Computed values

CH₃CHCH₂_ads on molybdenum (111) by rev-vdW-DF2 (remark: this method missed its lab check on binding energies) → harmonic Gibbs free energy of adsorption at 10 Pa and 200 °C -0.26 eV, harmonic Gibbs free energy of adsorption at 10 Pa and 300 °C 0.01 eV, harmonic Gibbs free energy of adsorption at 10 Pa and 400 °C 0.27 eV